Computed values

According to HSE06 (partly with r2SCAN force constants) + T-matrix and Boltzmann transport, a Ru dopant on a Si site (RuSi) in β-SiC (charge state 0, 1×10²⁰ defects per cm³) (remark: the same calculation in r2SCAN missed its lab check; may not be converged in the phonon mesh; from a small supercell, whose images affect the defect strongly) has a drop in κ_lat at T = 300 K of 58 % and an increase in inverse thermal conductivity at 300 K of 2.6 m K/kW.